{"formula": "BaPb2As2O8", "sg": "P1", "case": "-1% biaxial strain in the (010) plane", "xc": "PBE0@PBE", "calculated lowest direct band-gap energy E_dir [eV]": 5.800}
{"formula": "GeSi5", "sg": "P3m1", "case": "uniaxially strained by -1% along [0001]", "xc": "TASK", "calculated bandgap energy [eV]": 1.0}
{"formula": "TiHf4GeSi2O16", "sg": "P-4m2", "xc": "DFT (LDA)", "harmonic mean of the directional hole effective masses [m0]": 3.443}
{"formula": "Bi5SbSe4Te5", "sg": "Cm", "case": "under biaxial strain of +2.4% in the (001) plane", "xc": "PBE+D3(BJ)", "remark": "doubtful: the gap is so narrow that the bands may be crossed or inverted", "calculated bandgap energy [eV]": 0.1}
{"formula": "Ge2Si3", "sg": "C2/m", "case": "under biaxial strain of -1.2% in the (001) plane", "xc": "Tersoff (force field)", "elastic strain energy [meV/atom]": 3.057, "mean biaxial stress (tension positive) [GPa]": -1.957}
{"formula": "GaIn3P4", "sg": "R3m", "case": "under biaxial strain of -1.6% in the (0001) plane", "xc": "DFT-PBEsol", "CBM effective mass [m0]": 0.07}
{"formula": "Na2TaNbO6", "sg": "P4/mmm", "case": "-3% biaxial strain in the (001) plane, other dimensions held", "xc": "PET-OMat-S (machine-learned potential)", "elastic strain energy [meV/atom]": 38.28, "mean biaxial stress (tension positive) [GPa]": -17.42}
{"formula": "VTi3O6", "sg": "Pm", "xc": "SCAN", "density of states N(E) averaged over approximately EF ± 0.2 eV [states/eV per atom]": 0.295, "spin polarization near EF [%]": -30.02, "largest atomic spin magnetic moment [μ_B]": 1.386}